Computed values

Task: estimate the r2SCAN+rVV10//rev-vdW-DF2 result for dissociation of adsorbed AlH3 into AlH2* and H* on Al-terminated θ-CuAl2(001) (remark: this method puts whole depositions too far uphill).
Answer: reaction energy at infinite separation of the adsorbed species 0.26 eV

Q: What does ωB97M-V//r2SCAN+rVV10 give for the reaction [C2H5S]* + HfCl4 → Cl* + [C2H5S]HfCl3 at a full inhibitor layer of ethanethiol (bound by EtSH + OH* → C2H5S* + H2O; 3.3 per nm²), less one molecule per cell, on amorphous HfO2 surface with an OH density of 6.7 nm⁻² (slab cell with a surface area of 1.19 nm²) (remark: not checked against measurements; one patch of a glass that a learned potential made)?
A: The ΔE_rxn (separated reactants → separated products) is 0.08 eV.

Task: estimate the rev-vdW-DF2 result for the reaction CH2NH2* → CHNH2* + H* on N/Ti-terminated TiN(100) (remark: not checked against measurements).
Answer: reaction energy at infinite separation of the adsorbed species 1.18 eV

Q: What does RPBE//rev-vdW-DF2 give for the reaction CNC* → CN* + C* on Co(0001) (remark: not checked against measurements)?
A: The reaction energy at infinite separation of the adsorbed species is -0.54 eV.

Task: estimate the r2SCAN+rVV10//rev-vdW-DF2 result for splitting of chemisorbed SiBrCl3 into adsorbed SiBrCl2 and a chlorine adatom on Si-terminated NbSi2(10-12) (remark: not checked against measurements).
Answer: reaction energy at infinite separation of the adsorbed species -1.24 eV

Q: What does optB88-vdW//r2SCAN+rVV10 give for the reaction [C5H7O2]* + Hf(MeCp)2Me(OMe) → Me* + [C5H7O2]Hf(MeCp)2(OMe)* (Hf(MeCp)2Me(OMe) = methoxo(methyl)bis(methylcyclopentadienyl)hafnium) at a full inhibitor layer of acetylacetone (enol) (bound by Hacac → C5H7O2* + ½ H2; 2.7 per nm²) on bare (111) face of copper (slab cell with a surface area of 1.48 nm²) (remark: not checked against measurements; a product has no bond to the surface, and might desorb)?
A: The reaction energy from the separated reactants to the adsorbed products is -1.68 eV.

Task: estimate the HSE06-D3(BJ)//r2SCAN+rVV10 result for the reaction OH* + triazole → C2H2N3* + H2O (triazole = 1,2,4-triazole) on amorphous SiO2 surface with an OH density of 4.1 nm⁻² (slab cell with a surface area of 1.45 nm²) (remark: not checked against measurements; one patch of a glass that a learned potential made; the slab has a lower form).
Answer: reaction energy from the separated reactants to the adsorbed products -0.31 eV, ΔE_rxn (separated reactants → separated products) 0.43 eV, annealed-surface reaction energy, separated reactants to separated products 0.24 eV and desorption energy of the gaseous by-product 0.73 eV

Task: estimate the rev-vdW-DF2//r2SCAN+rVV10 result for the reaction O-H* + HfCl4 → O-HfCl3* + HCl at a full inhibitor layer of acetylacetone (enol) (bound by Hacac + OH* → C5H7O2* + H2O; 3.1 per nm²), less one molecule per cell, on amorphous Ta2O5 surface with an OH density of 4.7 nm⁻² (slab cell with a surface area of 1.27 nm²) (remark: not checked against measurements; one patch of a glass that a learned potential made; the slab has a lower form).
Answer: reaction energy from the separated reactants to the adsorbed products -1.64 eV and ΔE_rxn (separated reactants → separated products) -1.31 eV

Task: estimate the RPBE//rev-vdW-DF2 result for Mo(NH3)Cl4* → MoCl4* + NH3* on the Mo/N-terminated β-Mo2N(001) surface (remark: this method puts whole depositions too far uphill; the program warned about an electronic state).
Answer: reaction energy at infinite separation of the adsorbed species -0.06 eV

Task: estimate the r2SCAN+rVV10//rev-vdW-DF2 result for *AlCl2F → *AlClF + *Cl on the Al/Co-terminated CoAl(110) facet (remark: this method puts whole depositions too far uphill; the slab's lower magnetic state isn't used).
Answer: reaction energy at infinite separation of the adsorbed species -0.39 eV

Task: estimate the RPBE//rev-vdW-DF2 result for the reaction CH3NH* → CH3N* + H* on Rh(111) (remark: not checked against measurements).
Answer: reaction energy at infinite separation of the adsorbed species -0.46 eV

Task: estimate the r2SCAN+rVV10 result for the reaction CH3* + H* → CH4(g) (recombinative desorption) at two neighbouring top atoms (In-CH3 and Ga-H) on GaN(0001) with H background coverage around the reaction site (0.75 ML H coverage, 1.05 nm² surface cell) (remark: not checked against measurements).
Answer: ΔE to the non-interacting products (reaction energy) 1.26 eV, E_rxn, adsorbed final state, no desorption 0.94 eV and desorption energy of the gaseous product 0.32 eV